r2SCAN+rVV10 with HSE06 band edges predicts that R-3m Bi2Te3(0001) on P31c Si3N4(10-10) has a valence band offset Ev(Bi2Te3) − Ev(Si3N4) of 1.26 eV and a conduction band offset Ec(Bi2Te3) − Ec(Si3N4) of -4.80 eV.

r2SCAN+rVV10 with HSE06 band edges gives a film of Rb2Se(111) on FeSe2(001) a valence band offset Ev(Rb2Se) − Ev(FeSe2) of -0.51 eV and a conduction band offset Ec(Rb2Se) − Ec(FeSe2) of 0.57 eV.

r2SCAN+rVV10 with HSE06 band edges predicts that a film of SnO2(101) on ZnAs(001) has a valence band offset Ev(SnO2) − Ev(ZnAs) of -2.69 eV and a conduction band offset Ec(SnO2) − Ec(ZnAs) of -0.75 eV.

r2SCAN+rVV10 with HSE06 band edges gives F-43m SiC(111)B on P63/mmc Zr2N2S(0001) a valence band offset Ev(SiC) − Ev(Zr2N2S) of 0.35 eV and a conduction band offset Ec(SiC) − Ec(Zr2N2S) of 1.14 eV.

r2SCAN+rVV10 with HSE06 band edges predicts that R-3m Bi2Te3(0001) on Fm-3m MgO(100) has a valence band offset Ev(Bi2Te3) − Ev(MgO) of 1.15 eV and a conduction band offset Ec(Bi2Te3) − Ec(MgO) of -5.46 eV.

r2SCAN+rVV10 with HSE06 band edges predicts that a film of Bi2OS2(001) on NaF(100) has a valence band offset Ev(Bi2OS2) − Ev(NaF) of 3.02 eV and a conduction band offset Ec(Bi2OS2) − Ec(NaF) of -5.15 eV.

r2SCAN+rVV10 with HSE06 band edges gives Fm-3m PbSe(110) on Pnma LaYO3(001) a valence band offset Ev(PbSe) − Ev(LaYO3) of 1.92 eV and a conduction band offset Ec(PbSe) − Ec(LaYO3) of -4.22 eV.

r2SCAN+rVV10 with HSE06 band edges gives a film of Pb2ZrTiO6(110) [perovskite (100)] on ZnSe(100) a valence band offset Ev(Pb2ZrTiO6) − Ev(ZnSe) of -0.78 eV and a conduction band offset Ec(Pb2ZrTiO6) − Ec(ZnSe) of -0.01 eV.

r2SCAN+rVV10 with HSE06 band edges predicts that I41/a NbO2(100) on Pnnm FeSe2(001) has a valence band offset Ev(NbO2) − Ev(FeSe2) of -0.02 eV and a conduction band offset Ec(NbO2) − Ec(FeSe2) of -0.06 eV.

r2SCAN+rVV10 with HSE06 band edges gives a film of YOF(0001) on Bi2Te3(0001) a valence band offset Ev(YOF) − Ev(Bi2Te3) of -2.27 eV and a conduction band offset Ec(YOF) − Ec(Bi2Te3) of 4.30 eV.

r2SCAN+rVV10 with HSE06 band edges gives a film of KCl(100) on SiO2(001) (I-42d) a valence band offset Ev(KCl) − Ev(SiO2) of 2.64 eV and a conduction band offset Ec(KCl) − Ec(SiO2) of 1.41 eV.

r2SCAN+rVV10 with HSE06 band edges gives a film of SnSb2Te4(0001) on GeSb2Te4(0001) (remark: this method missed its lab check) a valence band offset Ev(SnSb2Te4) − Ev(GeSb2Te4) of -0.10 eV and a conduction band offset Ec(SnSb2Te4) − Ec(GeSb2Te4) of -0.03 eV.